When Ga2AlN3 (No. 186) is calculated with SCAN (remark: doubtful: it includes the strain energy of another functional's geometry), the energy difference ΔE with respect to the P3m1 arrangement having 33% dissimilar-atom pairs is 0.041 meV per atom.